Crystal, Space group, System, Functional, Remark, Result, experimental value
orthorhombic tridymite (SiO2), No. 20, under uniaxial strain of -1.5% in the [010] direction, DFT-PBEsol, -, calculated bandgap 5.56 eV, "unstrained SiO2 (quartz, P3121): band gap = 9.0 eV (approximate)"
TaSi5Ge6, No. 115, at 6 GPa, DFT-PBEsol, -, volume change -6.290 %, -
NbSnO4, No. 65, at 3 GPa, DFT-PBEsol, -, volume per atom 11.8 Å^3/atom, -
NaCa4AsO3, No. 187, -, MACE-MPA-0 (machine-learned potential), -, enthalpy of formation -1.94 eV per atom, -
NaCdP, No. 186, -, DFT-PBEsol, -, calculated density 3.675 g/cm^3; average nearest-neighbor distance ⟨d_NN⟩ 2.632 Å; lattice parameter a 4.320 Å; c-axis length 9.304 Å; mean Cd-site bond distance (CN = 3) 2.511 Å, -
TiMoRu2, No. 123, -, DFT-r2SCAN, -, N(E) within ~0.2 eV of E_F 0.702 states/eV per atom; ⟨v_F⟩ 4.570 10⁵ m/s, -
Ge2As2Te5, P-3m1, P-3m1 order with 0% unlike pairs, vdW-DF, doubtful: it includes the strain energy of another functional's geometry, energy per atom referenced to the P-3m1-ordered phase with 29% unlike pairs 34.13 meV atom⁻¹, -
ordered Cd0.5Zn0.5S, No. 115, +1.5% equibiaxial strain in (001), HSE06@PBE, -, calculated bandgap 2.52 eV, -
LiMg6MnO8, P4/mmm, -2% biaxial strain in the (100) plane, DFT-PBEsol, -, N(E) within ~0.4 eV of E_F 0.048 states/eV per atom; maximum local spin moment 3.112 Bohr magnetons; E_strain 7.702 meV atom⁻¹; mean in-plane normal stress in the tension-positive convention -6.925 GPa, -
CsPbBr2I, No. 123, "uniaxial strain ∥ [110]: +1.6%, transverse dimensions constant", DFT-PBEsol, "doubtful: the k-mesh, or the interpolation on it, may be too coarse", average ε_∞ 4.510; zero-frequency electronic refractive index (directional average) 2.124, -
Ca3Li3SbPAs, No. 174, -, DFT-PBEsol, -, enthalpy of formation -1.01 eV per atom, -
MnPdTe2, P-3m1, -1% uniaxial strain along [0001], DFT-PBE, -, net magnetization 0.87 μ_B/atom, -